Q: What does HSE06 hybrid DFT give for a neutral Zr antisite on the Ag site in Ag1 Zr5 (P4/mmm, tetragonal) (silver-rich, 24 atoms/cell) (remark: doubtful: it includes the strain energy of another functional's geometry)?
A: The E_form is 1.4 eV.

Task: estimate the DFT-LDA result for a neutral Ca antisite on the Ba site (site 1 of 3) in ordered Ba0.75Ca0.25 (C2/m, monoclinic) (barium-rich, 32 atoms/cell) (remark: doubtful: it includes the strain energy of another functional's geometry).
Answer: E_form -0.5 eV

Q: What does r2SCAN meta-GGA give for a neutral Ni-on-Pd antisite (next to 2 Cu, 2 Ni and 8 Pd) in Pd6NiCu (P4/mmm) (32-atom cell, from the pure elements) (remark: doubtful: the cells may be in different spin or electronic states, so their differences needn't come from the stated change)?
A: The E_form is -0.1 eV.

Task: estimate the r2SCAN+SOC result for a neutral vacancy on the N sublattice (site 2 of 2) in N3 Zr4 (C2/m, monoclinic) (zirconium-rich, 42 atoms/cell) (remark: doubtful: it includes the strain energy of another functional's geometry).
Answer: E_form 0.0 eV

Q: What does rev-vdW-DF2 give for a neutral vacancy on the Si sublattice (site 3 of 4) in ordered W0.75Mo0.25Si2 (P4/mmm, tetragonal) (relative to the pure elements, supercell of 48 atoms) (remark: doubtful: it includes the strain energy of another functional's geometry)?
A: The E_form is 2.2 eV.

Task: estimate the MACE-MPA-0 (machine-learned potential) result for a neutral vacancy on the Ca sublattice in a sheet of Br6 Ca2 Mn1 (relative to the pure elements, supercell of 27 atoms).
Answer: E_form 5.7 eV

Q: What does HSE06 hybrid DFT give for the neutral S self-interstitial in Al1 Cr1 La3 S7 (P63, hexagonal) (relative to the pure elements, supercell of 24 atoms) (remark: doubtful: it includes the strain energy of another functional's geometry)?
A: The E_form is 1.5 eV.

Task: estimate the vdW-DF2 result for the neutral H interstitial in Ba1 Bi3 Pd2 (R-3m, rhombohedral) (relative to the pure elements, supercell of 24 atoms) (remark: doubtful: it includes the strain energy of another functional's geometry).
Answer: E_form 1.3 eV

Task: estimate the OFR2 result for a neutral vacancy on the Pd sublattice (site 3 of 3) in ordered LaPd2As1.5P0.5 (P-4m2, tetragonal) (relative to the pure elements, supercell of 40 atoms) (remark: doubtful: it includes the strain energy of another functional's geometry).
Answer: E_form 1.6 eV

Task: estimate the GGA-PBEsol result for a neutral vacancy on the Ga sublattice (4-fold site) in Al4 As3 Ga2 N3 (P3m1, trigonal) (relative to the pure elements, supercell of 36 atoms).
Answer: E_form -0.1 eV

Q: What does GGA-PBEsol give for a neutral vacancy on the Mo sublattice (site 1 of 3) in Mo2 N3 Ta1 (P-31m, trigonal) (relative to the pure elements, supercell of 36 atoms)?
A: The E_form is 1.0 eV.

Q: What does AM05 give for a neutral vacancy on the Li sublattice in ordered KLiS0.5Se0.5 (P4mm, tetragonal) (relative to the pure elements, supercell of 24 atoms) (remark: doubtful: it includes the strain energy of another functional's geometry)?
A: The E_form is 3.0 eV.

Task: estimate the rev-vdW-DF2 result for a neutral vacancy on the S sublattice (site 5 of 5) in ordered NbWS2.5Se1.5 (Cm, monoclinic) (relative to the pure elements, supercell of 24 atoms) (remark: doubtful: it includes the strain energy of another functional's geometry).
Answer: E_form 2.8 eV

Task: estimate the r2SCAN meta-GGA result for a neutral vacancy on the I sublattice (site 2 of 2) in I6 La1 Na2 Tl1 (R3, rhombohedral) (relative to the pure elements, supercell of 30 atoms).
Answer: E_form 3.4 eV

Task: estimate the r2SCAN+D3(BJ) result for a neutral vacancy on the In sublattice in Hf6 In2 Pt1 (P-62m, hexagonal) (relative to the pure elements, supercell of 27 atoms).
Answer: E_form 3.0 eV

Q: What does optB88-vdW give for a neutral Sn vacancy in SnSi3C2Ge2 (C2) (32-atom cell, from the pure elements) (remark: doubtful: it includes the strain energy of another functional's geometry)?
A: The E_form is 1.5 eV.

Task: estimate the GGA-PBEsol result for a neutral Zn antisite on the Te site in Be1 Se2 Te1 Zn2 (P3m1, trigonal) (relative to the pure elements, supercell of 24 atoms).
Answer: E_form 4.1 eV

Task: estimate the r2SCAN meta-GGA result for a neutral vacancy on the Ba sublattice in Ba2 Nb1 O6 Ti1 (Fm-3m, cubic) (relative to the pure elements, supercell of 40 atoms).
Answer: E_form 4.0 eV

Task: estimate the PET-OMAD-S (machine-learned potential) result for a neutral vacancy on the W sublattice in Al5 W1 (P-1, triclinic) (tungsten-rich, 36 atoms/cell).
Answer: E_form 2.4 eV

Q: What does r2SCAN meta-GGA give for a neutral Ni antisite on the Se site in Ni1 O10 Se2 V2 (P-1, triclinic) (relative to the pure elements, supercell of 30 atoms) (remark: doubtful: it includes the strain energy of another functional's geometry)?
A: The E_form is 2.0 eV.

Q: What does GGA-PBEsol give for a neutral Cd-on-Zn antisite (site 5 of 5) in Cd3Zn5Te8 (R3m) (48-atom cell, from the pure elements)?
A: The E_form is 0.0 eV.

Q: What does HSE06 hybrid DFT give for a neutral vacancy on the Ga sublattice (site 2 of 2) in Cs1 Ga1 Se2 (C2, monoclinic) (relative to the pure elements, supercell of 32 atoms) (remark: doubtful: it includes the strain energy of another functional's geometry)?
A: The E_form is 4.3 eV.

Q: What does PET-OMat-S (machine-learned potential) give for a neutral N antisite on the S site in N1 S1 Sc2 (P63/mmc, hexagonal) (relative to the pure elements, supercell of 32 atoms)?
A: The E_form is 1.5 eV.

Task: estimate the AM05 result for a neutral vacancy on the N sublattice in Au1 La1 N1 (P4/nmm, tetragonal) (relative to the pure elements, supercell of 24 atoms) (remark: doubtful: it includes the strain energy of another functional's geometry).
Answer: E_form 1.0 eV

Q: What does HSE06 hybrid DFT give for a neutral Hg antisite on the Zn site (site 3 of 4) in ordered Cd0.375Hg0.125Zn0.5S (Pm, monoclinic) (relative to the pure elements, supercell of 32 atoms) (remark: doubtful: it includes the strain energy of another functional's geometry)?
A: The E_form is 1.4 eV.

Q: What does HSE06 hybrid DFT give for a neutral vacancy on the Ni sublattice in Ni4 Ru1 (I4/m, tetragonal) (ruthenium-rich, 30 atoms/cell) (remark: doubtful: it includes the strain energy of another functional's geometry)?
A: The E_form is 1.9 eV.

Q: What does r2SCAN meta-GGA give for a neutral Mn-on-Fe antisite in MnFeNi2 (P4/mmm) (32-atom cell, from the pure elements)?
A: The E_form is -0.7 eV.

Q: What does r2SCAN+rVV10 give for a neutral vacancy on the Sc sublattice in Ni4 Pd1 Sc1 (F-43m, cubic) (relative to the pure elements, supercell of 24 atoms)?
A: The E_form is 5.4 eV.

Task: estimate the PET-OMat-S (machine-learned potential) result for a neutral Te antisite on the Sn site (next to 6 Se) in Ag1 Se3 Sn2 Te1 (R-3m, rhombohedral) (relative to the pure elements, supercell of 28 atoms).
Answer: E_form 1.1 eV

Q: What does SevenNet-l3i5 (machine-learned potential) give for a neutral vacancy on the Zn sublattice (site 2 of 4) in ordered Mg0.125Zn0.875O (C2, monoclinic) (relative to the pure elements, supercell of 32 atoms)?
A: The E_form is 5.2 eV.

Q: What does PBEsol+D3(BJ) give for a neutral Sn vacancy (3-fold site) in PbSn2ZnS4 (Cm) (32-atom cell, from the pure elements) (remark: doubtful: it includes the strain energy of another functional's geometry)?
A: The E_form is 2.3 eV.

Q: What does r2SCAN+SOC give for a neutral Ga vacancy (site 5 of 5) in InGa5N5Sb (P3m1) (36-atom cell, from the pure elements)?
A: The E_form is 6.2 eV.